Calculated properties

DFT-PBEsol gives La$_{3}$Ca$_{3}$AsP$_{2}$S$_{3}$ in Cm, monoclinic a heat of formation of -1.81 eV atom⁻¹.